Computed values

Crystal  Symmetry  Method  Near-Fermi-level density of states (DOS, window half-width ≈ 0.2 eV) [states/eV per atom]  Near-EF spin polarization [%]  Maximum spin magnetic moment on a single atom [Bohr magnetons]
Cu2AuNi  R3m  HSE06  0.274  -15.46  1.165